Calculated properties

SrCoSi (P4/nmm)
functional: r2SCAN+rVV10
modulus of elasticity in shear: 31 GPa
Young's modulus (Y): 76 GPa

KPtSb2 (#63)
functional: r2SCAN+rVV10
modulus of elasticity in shear: 22 GPa
Young's modulus (Y): 60 GPa

Zr6AlO (R-3)
functional: r2SCAN
modulus of elasticity in shear: 44 GPa
Young's modulus (Y): 117 GPa

Pt2Cu3 (#166)
functional: r2SCAN
modulus of elasticity in shear: 79 GPa
Young's modulus (Y): 210 GPa

scheelite-type HfGeO4
functional: r2SCAN
modulus of elasticity in shear: 104 GPa
Young's modulus (Y): 272 GPa

Al2RuO6 (#136)
functional: r2SCAN
modulus of elasticity in shear: 112 GPa
Young's modulus (Y): 289 GPa

Rh2Ge3 (#194)
functional: r2SCAN
modulus of elasticity in shear: 50 GPa
Young's modulus (Y): 134 GPa

tetragonal CrB (#141)
functional: PBEsol
modulus of elasticity in shear: 245 GPa
Young's modulus (Y): 586 GPa

WCd7Zn8Sn16Sb32 (#81)
functional: r2SCAN+rVV10
modulus of elasticity in shear: 23 GPa
Young's modulus (Y): 59 GPa

Zr3BiTe (#11)
functional: r2SCAN
modulus of elasticity in shear: 41 GPa
Young's modulus (Y): 103 GPa

La7MgInAl7O24 (#1)
functional: r2SCAN
modulus of elasticity in shear: 96 GPa
Young's modulus (Y): 245 GPa

SrInF5 (#15)
functional: r2SCAN+rVV10
modulus of elasticity in shear: 42 GPa
Young's modulus (Y): 110 GPa

Ca2MgTeO6 (#14)
functional: r2SCAN+rVV10
modulus of elasticity in shear: 84 GPa
Young's modulus (Y): 212 GPa

Pd7Cu (#225)
functional: PBEsol
modulus of elasticity in shear: 59 GPa
Young's modulus (Y): 161 GPa

Hg4MnTe4Se (I-4)
functional: PBEsol
modulus of elasticity in shear: 13 GPa
Young's modulus (Y): 36 GPa

Rh2Sn (#62)
functional: PBEsol
modulus of elasticity in shear: 62 GPa
Young's modulus (Y): 169 GPa

HgBiAs (#156)
functional: r2SCAN+rVV10
modulus of elasticity in shear: 14 GPa
Young's modulus (Y): 36 GPa

LuAl3C3 (#194)
functional: r2SCAN
modulus of elasticity in shear: 152 GPa
Young's modulus (Y): 353 GPa

UZr4N5 (#87)
functional: r2SCAN
modulus of elasticity in shear: 141 GPa
Young's modulus (Y): 351 GPa

Ca2VO3 (P-3m1)
functional: r2SCAN+U
modulus of elasticity in shear: 93 GPa
Young's modulus (Y): 227 GPa

L12 TaRh3
functional: PBEsol
modulus of elasticity in shear: 172 GPa
Young's modulus (Y): 432 GPa

Hg3In2Se6 (#5)
functional: r2SCAN+rVV10
modulus of elasticity in shear: 14 GPa
Young's modulus (Y): 38 GPa

CsBi2CuS4 (#36)
functional: r2SCAN+rVV10
modulus of elasticity in shear: 20 GPa
Young's modulus (Y): 49 GPa

ThS (#225)
functional: r2SCAN
modulus of elasticity in shear: 41 GPa
Young's modulus (Y): 110 GPa